Formula, Space group, System, Theory, Valence band maximum below the vacuum level [eV]
Mg3Zn2O5, "C2/m, monoclinic", "(100) surface, 4.3 Å thick film", LDA, 4.27